[ωB97X-D3(BJ)] gaseous SiH3(OCH2CF3)⁺, doublet, in loosely held pieces, cation of: (2,2,2-trifluoroethoxy)silane: distance between the closest pair of silicon and hydrogen atoms = 1.462 angstrom, silicon–oxygen distance = 1.685 angstrom
[r²SCAN+rVV10] adsorbed Si2Cl6 on fluorinated monoclinic-phase HfO2(001) with a bridging F density of 7.6 nm⁻², molecular adsorbate, areal density 0.95 nm⁻² (remark: partly dissociated, with a bond stretched by over 18%; one of several forms of this termination; the surface is metastable, as it has a lower form): total Bader charge summed over the adsorbate atoms, net of nuclear charge = 0.20 e, vacuum energy level shift on adsorption = 0.38 eV
[DFT-LDA] tetragonal Al:HfO2 (space group P42/nmc) with 12.5% Al on the cation sublattice, 3.12% compensating vacancies on the O sublattice and sequential dopant filling of adjacent cation layers perpendicular to the polar phase's c axis, relaxed lattice, Hf28Al4O62 simulation cell (remark: the same calculation in r2SCAN+rVV10 missed its lab check; the tetragonal cell is distorted, and is tetragonal only on average): mean static dielectric constant at fixed strain = 27.5, minimum principal static dielectric constant (clamped, constant strain) = 17.3, middle eigenvalue of the static dielectric tensor at fixed strain = 29.5, largest eigenvalue of the static dielectric tensor at fixed strain = 35.6
[transition-state theory on optB88-vdW//r²SCAN+rVV10] bare Ru(0001), reaction Hf(OtBu)4 → Hf(OtBu)3* + OtBu* (Hf(OtBu)4 = tetrakis(tert-butoxo)hafnium) at a full inhibitor layer of aniline (bound by aniline → C6H6N* + ½ H2; 1.9 per nm²), 1.57 nm² cell, gas at 10 Pa (remark: not checked against measurements; the product can fall back, so it assumes a further step that takes 1 s; with estimated vibrations): log10 of the net rate per site in s⁻¹ at 150 °C, ignoring competing reactions = -5.7, log10 of the net rate per site in s⁻¹ at 250 °C, ignoring competing reactions = -7.6, log10 of the net rate per site in s⁻¹ at 350 °C, ignoring competing reactions = -9.2
[HSE06 hybrid DFT] Si2N2O layer on Si(001), Si dangling bond (backed by three Si, a centre of the Pb family) near the interface, 0.8 Å into the Si from interface 1, total charge +1, reaction: Si-H → bare Si + H in a nearby bond (remark: one path at one site in one model; this method missed its lab check): energy of the transition state relative to the neutral passivated site alone and a hole at the valence edge of Si = 2.18 eV, energy of the final state relative to the neutral passivated site alone and a hole at the valence edge of Si = 1.31 eV
[HSE06 hybrid DFT] wurtzite AlN (P63mc), interstitial C, in its lowest form at each charge (remark: not checked against measurements): algebraically smallest eigenvalue of P_ij, the elastic dipole tensor, in the +2 charge state with E_F at the valence-band edge (positive if the crystal expands) = 8.5 eV, elastic dipole tensor, middle principal component, q = +2, E_F at VBM, positive if the defect expands the lattice = 8.5 eV, highest principal component of the elastic dipole tensor, P_max (charge state +2, Fermi level at the valence band maximum, positive for expansion of the host) = 30.6 eV
[r²SCAN+rVV10] amorphous Al2O3 surface with an OH density of 7.2 nm⁻², reaction C3H9OSi* + H2 → C3H10OSi + H* at a full inhibitor layer of (dimethylamino)trimethylsilane (bound by SiMe3(NMe2) + H* → SiC3H9* + C2H7N; 2.7 per nm²), 1.11 nm² surface unit cell (remark: this method missed its lab check on layers' densities and losses; one patch of a glass that a learned potential made; the slab has a lower form): reaction barrier from the adsorbed state = 2.01 eV, transition-state level, with the zero of energy at the separated reactants = 1.91 eV, ΔE_r for forming the adsorbed products from the non-interacting reactants = 1.63 eV, ΔE, separated reactants → separated products = 2.01 eV, energy cost of desorbing the volatile by-product = 0.38 eV
[RPBE on rescaled r²SCAN geometries] C1 Ti1 (Fm-3m), cleavage along the (311) plane, complementary C- and Ti-terminated surfaces, initial interplanar distance 0.65 Å at the cleavage plane (remark: not checked against measurements): unrelaxed work of separation (both surfaces combined) = 7.67 J m⁻², σ_max of the rigid traction–separation curve (estimated at the r²SCAN peak position) = 45.7 GPa
[r²SCAN-D4//ωB97X-D3(BJ)] the gas-phase dissociative ionization e⁻ + RhOI2 → RhI2 + O⁺ + 2 e⁻ (remark: not checked against measurements; a ground state's spin is unsure): thermochemical reaction threshold ΔE(0 K) = 17.85 eV
[HSE06 on r²SCAN geometries] amorphous InGaZnO4 quenched at 3 K/ps, Ga atom (bonded to 4 O; 2.93 Å from the defect) at interstitial H (charge -1; as H on metal; nearest metals Zn at 1.6 Å, Ga at 2.0 Å, Zn at 2.2 Å, Zn at 2.8 Å and Ga at 2.9 Å) (remark: such values missed their lab check; a learned potential made the glass; usually not the lowest form at this charge): ⁷¹Ga C_Q = -14.0 MHz
[GGA-PBEsol] substitutional Sb on Si sites at the WSi2(110)/TaN(0001) interface (tetragonal WSi2, Ta-terminated WC-type TaN), area per solute 0.71 nm², supercell with 4:9 surface cells, rotation angle 0.2°, in-plane strains in TaN of 3.1% and 2.3% (remark: the same calculation in r2SCAN missed its lab check; an idealized interface, with no sites tried inside the TaN; the conductor would break within itself first): Rice-Wang embrittlement energy per solute atom, signed negative for embrittlers and positive for cohesion enhancers, solute ending up on the WSi2 fracture surface = -2.18 eV
[ωB97X-D3(BJ)] transition state of the gas-phase reaction HfCpCl3 + Si(OCH3)(OSiH3)3 → Hf(OSi(OSiH3)3)Cl3 + cyclo[CH(CH3)CHCHCHCH], singlet path; second reactant: a molecular model of a methoxy group; surface modeled: silica (remark: another of the model's groups binds in the highest saddle, which may lie too low): forming C–C bond length = 2.37 angstrom, MBO of the forming C–C bond = 0.30
[ωB97M-V//ωB97X-D3(BJ)] gaseous Zr(MeCp)2, name: bis(methylcyclopentadienyl)zirconium (remark: the singlet is spin-contaminated, so the true gap is probably about twice this): singlet–triplet electronic energy gap (E_S − E_T) = 0.13 eV
[GGA-PBEsol] Al1 Co1 (Pm-3m), freestanding (100) thin film (t = 0.71 nm), 5 atomic layers, symmetric Al termination: DOS at E_F = 0.564 states/(eV atom)
[transition-state theory on r²SCAN+rVV10] Mo(110) surface, no adsorbates or surface termination groups, reaction N2H4 → NH2* + NH2* (dissociative adsorption), surface cell area 1.12 nm² (remark: this method missed its lab check on barriers): log10[k(100 °C)/s⁻¹], starting from the adsorbed state = 9.3, log10[k(200 °C)/s⁻¹], starting from the adsorbed state = 10.2, log10[k(300 °C)/s⁻¹], starting from the adsorbed state = 10.8, log10[k(400 °C)/s⁻¹], starting from the adsorbed state = 11.2
[DD-RSH-CAM] alpha-NbO2 (I41/a), hydrogen incorporated on the oxygen sublattice (HO), 16f position, CN = 3 (Nb), average neighbour distance 2.04 Å (remark: may be too shallow; a charge may not be stable; this method missed its lab check): trap level E_t − E_v (0/+) = 1.12 eV, donor ionization energy (0/+) = 0.41 eV, acceptor ionization energy (−/0) = 1.32 eV, trap depth E_c − E_t (−/0) = 0.21 eV
[rev-vdW-DF2 on r²SCAN+rVV10 geometries] single Ag atom on freestanding graphene containing a C monovacancy at 2% biaxial tension (remark: the same calculation in r2SCAN+rVV10 missed its lab check): E_b at the lowest-energy site, relative to the free atom (positive = bound) = 2.31 eV, energy at the penetration transition state, referenced to the free atom = 0.04 eV, energy at the global minimum site vs. adatom on the pristine sheet = -2.14 eV, energy relative to an adatom on the pristine sheet at the transition state for passing through = 0.21 eV
[ωB97M-V//ωB97X-D3(BJ)] gaseous HfCl3(OCH2CF3), name: trichloro(2,2,2-trifluoroethoxo)hafnium: Cl 3p weight in the hole orbital created by vertical ionization = 49 %, O 2p weight in the hole orbital created by vertical ionization = 39 %, H 1s weight in the hole orbital created by vertical ionization = 7 %, rms radius of the hole orbital for vertical ionization = 2.4 angstrom
[r²SCAN+rVV10//rev-vdW-DF2] I atom transfer from adsorbed AlH2I to the Al-terminated θ-CuAl2(001) surface, leaving AlH2* (remark: this method puts whole depositions too far uphill): reaction energy E_rxn, non-interacting separate adsorbates = -0.12 eV
[r²SCAN+rVV10] amorphous WO3 with 4.1 OH per nm² (a model of tungsten's native oxide), reaction O-H* + MoCl5 → O-MoCl4* + HCl, 1.46 nm² cell (remark: not checked against measurements; one patch of a glass that a learned potential made): ΔE_r for forming the adsorbed products from the non-interacting reactants = -0.21 eV, ΔE, separated reactants → separated products = 0.18 eV, ΔE, separated reactants → separated products, annealed surface = 0.08 eV, energy cost of desorbing the volatile by-product = 0.39 eV
[HSE06 on r²SCAN+rVV10 geometries] polar orthorhombic (Pca21) ZrO2 with Sc on 6.25% of the cation sites and compensating vacancies on 1.56% of the O sites, (001) film at -2% biaxial strain, one quasi-random Zr30Sc2O63 cell, uniform polarization reversal with oxygen crossing the cation planes, through Pbcm (remark: the band's highest image may be no saddle): computed bandgap (at the transition state) = 4.62 eV
[r²SCAN-D4//ωB97X-D3(BJ)] gaseous AsH2(NHtBu), name: (tert-butylamino)arsine (remark: not checked against measurements; the ion is at best metastable): adiabatic ionization potential = 7.64 eV
[GGA-PBEsol] (Ca, Zr)-codoped AlN in the rocksalt structure (16.7% and 16.7% of cation sites, respectively), 0 GPa, Al32Ca8Zr8N48 quasirandom supercell, single configuration (remark: not checked against measurements): a-axis length = 4.323 angstrom
[r²SCAN-D4//ωB97X-D3(BJ)] gaseous GeI3, name: triiodogermyl radical (remark: not checked against measurements): vertical ionization energy = 8.22 eV, adiabatic ionization potential = 7.67 eV, adiabatic EA = 3.63 eV